compound, symmetry, case, functional, remark, magnetic moment per atom [Bohr magnetons per atom]
Pb2RuSrO6, P21/c, "(001) face, 16.6-Å-thick slab", r2SCAN, -, 0.20
CuNiF6, R-3, "(11-20) face, 12.2-Å-thick slab", r2SCAN+rVV10, "doubtful: the run may have ended in a false, metastable or unconverged electronic or spin state", 0.37